DFT results

Crystal & Case & Theory & Remark & Mean bond length of peroxide O bound to 3 cations (at the face with the higher vacuum level) [Å] & Mean Bader charge of peroxide O bound to 3 cations (at the face with the higher vacuum level) [e] \\
\hline
unsupported (110) nanosheet comprising 8 cationic layers of m-Hf$_{0.5}$Zr$_{0.5}$O$_2$ (P21/c) & Hf and Zr in alternate planes, with 3 × (O added as a peroxide) on each face per 38 Å² cell & r2SCAN+rVV10 & not checked against measurements & 2.23 & -0.74 \\